First-principles data

Formula; Space group; System; Theory; Atoms-in-molecules (AIM) charge of one hafnium atom 3.0 Å from the defect's center [e]; Atoms-in-molecules (AIM) charge of one hafnium atom 3.2 Å from the defect's center [e]; Atoms-in-molecules (AIM) charge of one oxygen atom 3.2 Å from the defect's center [e]; Atoms-in-molecules (AIM) charge of one hafnium atom 3.3 Å from the defect's center [e]; Atoms-in-molecules (AIM) charge of one oxygen atom 3.4 Å from the defect's center [e]; Atoms-in-molecules (AIM) charge of one oxygen atom 3.6 Å from the defect's center [e]
monoclinic hafnia; P21/c; F_O–Si_Hf complex, net charge +1, at the O lattice position having 3 Hf atoms 2.04 to 2.14 Å away; DFT (r2SCAN); 2.66; 2.67; -1.35; 2.65; -1.29; -1.34